First-principles data

AlBN2 (R3m), on the lattice of GaBN2
functional: HSE06 hybrid DFT
mean electron effective mass: 0.41 electron masses

triclinic BiTe$_2$Br$_4$ (P$\bar{1}$, triclinic)
functional: MN12-SX
theoretical band gap: 1.58 eV

orthorhombic Hg$_2$Cd$_3$Se$_4$Te (Imm2, orthorhombic)
functional: SOGGA11
volume: 33.3 Å³ per atom

ZrNiBi (Cmcm)
functional: SCAN+rVV10
density of states within about 0.2 eV of the Fermi level: 0.573 states/eV per atom

tetragonal Co$_3$Ni$_4$ (I4/mmm, tetragonal), +2.4% uniaxial strain along [001]
functional: PBEsol+DMFT
largest lasting moment of a d shell in the paramagnet: 1.046 μB
largest instantaneous moment of a d shell: 1.663 μB
mass enhancement of the quasiparticles: 2.353

La2Cu2PbSn (P-6m2)
functional: DFT-LDA
formation energy: -0.49 eV per atom

NbCoCu4 (F-43m)
functional: PET-OMat-S (machine-learned potential)
remark: without LO-TO splitting
highest zone-center phonon frequency: 396 cm⁻¹

trigonal TiP$_2$O$_6$F$_2$ (P$\bar{3}$, trigonal), at 1.5 GPa
functional: CAM-B3LYP
theoretical smallest direct gap: 7.673 eV